r²SCAN gives W on Hf's site next to interstitial H in HfZrO4 in Pc (polar orthorhombic phase, Hf and Zr in alternate (001) planes, charge 0, C1 symmetry) a H–W bond length at the defect of 1.661 Å and a total spin moment m$_{spin}$ of 1 μB.